Calculated properties

According to PET-MAD-S 1.6 (machine-learned potential), Ba2AuP (Fm-3m) has a wavenumber of the lowest-lying optical phonon at the Brillouin zone centre (negative if imaginary) of 66.14 cm⁻¹.
At the DFT-r2SCAN level, Ru2AgNi (P4mm) shows a basal-plane ρ_e-ph at 300 K of 14.10 μΩ-cm, a c-axis electron-phonon resistivity at 300 K of 24.23 μΩ-cm, an e-ph coupling constant of 0.531 and an electronic mean free path at T = 300 K of 5.434 nm.
At the DFT-r2SCAN level, Ba2Zn2SiPb (P-6m2) (+0.75% shear strain between [1-100] and [11-20]) (remark: without LO-TO splitting) shows an ω_max(Γ) of 218 cm⁻¹.
At the WC level, AuAlS2 (I-42d) shows an average volume per atom of 21 Å3/atom.
According to DFT-PBEsol, Li3N (Pm-3m) (+1.5% uniaxial strain along [001]) (remark: without LO-TO splitting) has an ω_max(Γ) of 688 cm⁻¹.
According to MACE-MPA-0 (machine-learned potential), rock-salt InTe (-1.2% biaxial strain in the (111) plane) (remark: without LO-TO splitting) has an ω_max(Γ) of 72 cm⁻¹.
According to DFT-HSE06, Cs2RbAsF6 (Fm-3m) has a unit-cell parameter a of 9.509 Å, a volumetric mass density of 4.173 g/cm³, an average distance from each atom to its closest neighbor of 2.384 Å, a shortest Cs nearest-neighbour distance of 3.377 Å and a longest Cs bond length in the first coordination shell of 3.377 Å.
At the DFT-PBEsol level, MoWGe2Si2 (Cmmm) shows an average DOS within approximately ±0.2 eV of the Fermi level of 0.148 states/eV per atom, a shear modulus (VRH average) of 173.3 GPa, a VRH-averaged elastic modulus E of 405.7 GPa, a direction-averaged Drude plasma frequency of 2.545 eV, a ⟨ρλ⟩ (orientational average) of 46.89 10⁻¹⁶ Ω m² and a Voigt-Reuss-Hill Poisson ratio ν_VRH of 0.171.